Calculations on a surface Ti atom (bonded to 8 Si, and to Si and Br of the adsorbate; level with the adsorbate-free surface's top heavy atom; one of 2 alike) beside reacted SiBr4 (split into Br2Si (on Si and Ti) and 2 × Br (on Ti)) on clean (001) face of TiSi₂ in the C54 structure (coverage 0.64 per nm²) with RPBE ΔSCF on r2SCAN+rVV10 geometries (remark: its lab check passed, but had no case like this; the thin slab distorts; the surface is metastable, as it has a lower form; other products may be lower) yield a ΔE_B(Ti 2p3/2) relative to the substrate line of 0.40 eV. With HSE06 ΔSCF on r2SCAN+rVV10 geometries, we obtain for a Ti atom (in Cl3Ti; bonded to 3 Cl, and to 2 O of the surface) of the adsorbed product of the step TiCl4 → TiCl3* + Cl* on pristine β-Ga₂O₃(010) (coverage 0.73 per nm²) (remark: not checked against measurements; the surface is metastable, as it has a lower form; the product may have lower forms; less sure, as electrons probably drifted into a level that the hole pulls down; less sure for a transition metal in a compound) a Ti 2p3/2 BE shift from Ti with 4 bonded Cl neighbors in TiCl₄ vapor of -0.98 eV. Calculations on a surface Ti atom (bonded to 5 O, and to C of the adsorbate; 0.7 Å below the adsorbate-free surface's top heavy atom; one of 2 alike) beside intact adsorbed MgCp2 on clean (101)-oriented anatase-type TiO₂ surface (coverage 0.86 per nm²) with HSE06 ΔSCF on r2SCAN+rVV10 geometries (remark: its lab check passed, but had no case like this; partly dissociated, with a bond stretched by over 18%; less sure, as electrons probably drifted into a level that the hole pulls down; less sure for a transition metal in a compound) yield a ΔE_B(Ti 2p3/2) relative to the substrate line of -0.58 eV. Calculations on a Ti atom (bonded to 4 Br, and to O and 2 Ru of the surface) of intact adsorbed TiBr4 on O-precovered Ru(0001) (0.25 ML, hcp sites, 2×2) (coverage 0.99 per nm²) with RPBE ΔSCF on r2SCAN+rVV10 geometries (remark: not checked against measurements; partly dissociated, with a bond stretched by over 18%; at best metastable, as a reacted form is lower; a bond of the surface opens; less sure for a transition metal in a compound) yield a work-function-corrected Ti 2p3/2 binding energy shift vs. Ti with 4 bonded Br neighbours in TiBr₄ vapour (Φ of the adsorbate-free surface added) of -3.52 eV. With RPBE ΔSCF on r2SCAN+rVV10 geometries, we obtain for a Ti atom (bonded to 4 O, and to N of the surface) of intact adsorbed Ti(OiPr)4 on distorted cubic TaN(100) without adsorbates (coverage 0.65 per nm²) (remark: not checked against measurements; the thin slab distorts; the surface is metastable, as it has a lower form; the slab is probably too thin, so it may be 0.4 eV off; less sure for a transition metal in a compound) a core-level Ti 2p3/2 binding-energy shift (relative to Ti bonded to 4 O in gaseous Ti(OiPr)4, after adding the adsorbate-free surface's work function) of -3.98 eV. With PBEsol ΔSCF on r2SCAN+rVV10 geometries, we obtain for a surface Ti atom (bonded to 5 N, and to F of the adsorbate; 0.1 Å below the adsorbate-free surface's top heavy atom; one of 2 alike) beside intact adsorbed SiF2 on TiN(100) (clean surface) (coverage 0.86 per nm²) (remark: its lab check passed, but had no case like this) a ΔE_B(Ti 2p3/2) relative to the substrate line of 0.12 eV. Calculations on a Ti atom (in C9H21O3Ti; bonded to 3 O, and to O of the surface) of the adsorbed product of the step O-H* + Ti(OiPr)4 → O-Ti(OiPr)3* + iPrOH on hydroxylated bixbyite In2O3(111), with 3.4 bridging OH per nm² (coverage 0.56 per nm²) with r2SCAN ΔSCF on r2SCAN+rVV10 geometries (remark: not checked against measurements; the product may have lower forms; less sure for a transition metal in a compound) yield a core-level Ti 2p3/2 binding-energy shift (relative to Ti bonded to 4 O in gaseous Ti(OiPr)4) of -0.85 eV, an initial-state part of the Ti 2p3/2 shift (relative to Ti bonded to 4 O in gaseous Ti(OiPr)4) of 0.07 eV and a final-state (screening) part of the Ti 2p3/2 shift (relative to Ti bonded to 4 O in gaseous Ti(OiPr)4) of -0.92 eV. Calculations on a Ti atom (in Cl3Ti; bonded to 3 Cl, and to 3 O of the surface) of the adsorbed product of the step O-H* + TiCl4 → O-TiCl3* + HCl on hydroxylated (111)-oriented MgO slab with 13.1 bridged OH groups per nm² (coverage 1.09 per nm²) with HSE06 ΔSCF on r2SCAN+rVV10 geometries (remark: not checked against measurements; the product may have lower forms; less sure, as electrons probably drifted into a level that the hole pulls down; less sure for a transition metal in a compound) yield a Ti 2p3/2 BE shift from Ti with 4 bonded Cl neighbors in TiCl₄ vapor of -4.41 eV. With PBEsol ΔSCF on r2SCAN+rVV10 geometries, we obtain for a Ti atom (in C6H18N3Ti; bonded to 3 N, and to 2 Ni of the surface) of the adsorbed product of the step Ti(NMe2)4 → Ti(NMe2)3* + NMe2* on adsorbate-free Ni(111) (coverage 1.20 per nm²) (remark: not checked against measurements; the product may have lower forms; less sure for a transition metal in a compound) a core-level Ti 2p3/2 binding-energy shift (relative to Ti bonded to 4 N in gaseous Ti(NMe2)4, after adding the adsorbate-free surface's work function) of -0.13 eV. With PBEsol ΔSCF on r2SCAN+rVV10 geometries, we obtain for a Ti atom (in Cl3Ti; bonded to 3 Cl, and to S of the surface) of the adsorbed product of the step S-H* + TiCl4 → S-TiCl3* + HCl on sphalerite-type ZnS(110) with one H₂S for each top-layer Zn, one third of them dissociated into SH and H (coverage 0.82 per nm²) (remark: not checked against measurements; the surface is metastable, as it has a lower form; the product may have lower forms; less sure, as electrons probably drifted into a level that the hole pulls down; less sure for a transition metal in a compound) a Ti 2p3/2 BE shift from Ti with 4 bonded Cl neighbors in TiCl₄ vapor of -3.22 eV.